First-principles data

* RuSbP (space group Pmn2_1): HSE06 calculated band gap 0.67 eV
* UHI2 (space group R3m): r2SCAN+rVV10 calculated band gap 0.90 eV
* TlNb(PO4)2 (space group C2/m): r2SCAN calculated band gap 2.94 eV
* CeYBiO2 (space group I4mm): HSE06 calculated band gap 0.00 eV
* Ba6RhS2Br3 (space group C2/m): HSE06 calculated band gap 0.00 eV
* C8H12Cl4N4S2Zn (space group P-1): HSE06 calculated band gap 4.09 eV
* Ra2ScPaO6 (space group Fm-3m): r2SCAN calculated band gap 3.74 eV
* Cs2PdBr3F (space group Amm2): HSE06 calculated band gap 2.81 eV
* Rb3Y3PtO8 (space group R-3m): HSE06 calculated band gap 3.35 eV
* EuAcS2 (space group P4/mmm): HSE06 calculated band gap 0.00 eV
* La2MnIr4As3 (space group P-4m2): HSE06 calculated band gap 0.00 eV
* C17H12F3NO2 (space group P-1): HSE06 calculated band gap 3.85 eV
* K2PtAs2Se6 (space group P-3): r2SCAN+rVV10 calculated band gap 0.79 eV
* Cu3OF5 (space group P1): HSE06 calculated band gap 1.49 eV
* CrV(PO4)2 (space group P1): HSE06 calculated band gap 2.31 eV
* Ra3Si6O12N2 (space group P-3): HSE06 calculated band gap 6.01 eV
* NiVSbO6 (space group P-31c): HSE06 calculated band gap 2.54 eV
* Rb2Pa2S5 (space group Cmce): HSE06 calculated band gap 0.76 eV
* Rb2MnF4 (space group I4/mmm): HSE06 calculated band gap 4.94 eV
* NH4TcO4 (space group I4_1/a): HSE06 calculated band gap 4.85 eV
* Au6ZnGe (space group I4/mmm): HSE06 calculated band gap 0.00 eV
* Ca3Cu6Al2 (space group Im-3m): r2SCAN calculated band gap 0.00 eV
* MgMnV(PO4)2F2 (space group P-1): HSE06 calculated band gap 1.52 eV
* Ba3Cu4Zn2 (space group C2/m): r2SCAN calculated band gap 0.00 eV
* Rb2UNp2S6 (space group C2/m): HSE06 calculated band gap 2.02 eV
* Sr2HfTcO6 (space group Fm-3m): HSE06 calculated band gap 2.22 eV
* half-Heusler LiAlSi: HSE06 calculated band gap 0.48 eV
* C6H6BrN5 (space group P21): r2SCAN+rVV10 calculated band gap 2.47 eV
* CsRb2Sb2Cl9 (space group P-3m1): r2SCAN+rVV10 calculated band gap 2.36 eV
* TiP2S6 (space group Fdd2): GW (G0W0@r2SCAN) calculated band gap 2.62 eV
* Cs2Mg2BiSb (space group P4mm): r2SCAN+rVV10 calculated band gap 1.05 eV
* PaPu6O12 (space group R-3): HSE06 calculated band gap 0.12 eV